Formula & Space group & Theory & Compression modulus [GPa] \\
\hline
BaCa2PSb & P4mm & PET-MAD-S 1.6 (machine-learned potential) & 29 \\
Mg$_4$NbO$_5$ & #87 & PET-OMat-S (machine-learned potential) & 142 \\